## lattice diffusion of Pd in fcc Ir
GGA-PBEsol results
remark: the same calculation in r2SCAN missed its lab check
migration barrier of the pair of substitutional Pd and a vacancy on Ir sites: 2.74 eV